formula; symmetry; system; functional; result
Y3Cd2Ag; P4/mmm; -; PET-MAD-S 1.6 (machine-learned potential); "G_Hill 29.65 GPa; Hill Young's modulus E_H 77.01 GPa; C11 89.96 GPa; C12 50.14 GPa; C13 51.30 GPa; C33 88.70 GPa"
TiNbMoIr; F-43m; -; DFT-HSE06; computed band gap 0.00 eV
MoAlC; P4/nmm; on the lattice of NbAlC; PBEsol+DMFT; "largest long-lived d-shell local moment in the paramagnetic state 0.096 μ_B; largest instantaneous d-shell magnetic moment 1.748 μ_B; quasiparticle mass enhancement factor m*/m_b 1.081"
Zr4RuRh; P4/mmm; -; DFT-PBEsol; K_0 148 GPa